First-principles data

formula  symmetry  system  method  remark  result
Ti4N5  I4/m  -  PBEsol  -  density of states within about 0.4 eV of the Fermi energy 0.232 states/eV per atom
Cr4Fe8AlGa3  P-43m  -  r2SCAN  -  mass density 7.335 g/cm^3; average distance from each atom to its closest neighbor 2.538 Å; lattice parameter along the a axis 5.864 Å; average bond length from Al to its 8 closest atoms 2.540 Å; average bond length from Ga to its 8 closest atoms 2.539 Å
ScNb2B4  Immm  -  vdW-DF3-opt2  -  density of states within about 0.2 eV of the Fermi energy 0.241 states/eV per atom
LaSc2Ga2  I4/mmm  -  HSE06  -  calculated band-gap energy 0.00 eV
AlTaNbW5  Pm  -  RPA@r2SCAN  -  formation enthalpy 0.01 eV/atom
Ag3InGa3(0001) slab  P63/mmc  film 9.5 angstroms in thickness  r2SCAN  -  average distance from each atom to its closest neighbor 2.726 Å; slab thickness d between the centres of the outermost atoms 7.468 Å; minimum atomic pair distance r_min 2.669 Å
CdHg2S3  Cmc21  -  Stillinger-Weber (force field)  -  bulk modulus B0 66 GPa
Sr2MgS3(10-10) slab  P-3m1  film 14.0 angstroms in thickness  r2SCAN+D3(BJ)  -  surface energy γ 1.09 J/m2
Ca2CuZn4Si3  C222  Sn dopant on a Si site (Sn_Si) (4-fold site), sublattice concentration 1/9  BEEF-vdW  -  density of states within about 0.4 eV of the Fermi energy 0.275 states/eV per atom
Ge5Si2C  Cmm2  -  r2SCAN+rVV10  doubtful  density of states within about 0.4 eV of the Fermi energy 0.067 states/eV per atom
Ti2RuAu  P4/mmm  Hf dopant on a Ti site (Hf_Ti), sublattice concentration 1/16  PBEsol  -  substitution energy E_sub -0.05 eV
V2MoO6  P42/mnm  (001) surface, 16.5 Å film  r2SCAN  doubtful  highest spin magnetic moment among all atomic sites 1.393 μ_B
Pd5CdP  P4/mmm  neutral Pd-on-Cd antisite, 28-atom cell, from the pure elements  SCAN+rVV10  doubtful: it includes the strain energy of another functional's geometry  formation energy E_f 1.40 eV
Ag2In2GeO6  C2/m  neutral In vacancy, 33-atom cell  PBEsol  doubtful: the moment doesn't fit the electron count, so bands are partly filled on this k-mesh  total spin moment ms of the cell 0.779 μ_B; highest spin magnetic moment among all atomic sites 0.125 μ_B
NbW3Mo6  P21/m  (010) surface, 6.7 Å film  HSE12s  -  density of states within about 0.2 eV of the Fermi energy 0.712 states/eV per atom
CoSnPb  P4/mbm  -  HSE06  -  calculated band-gap energy 0.00 eV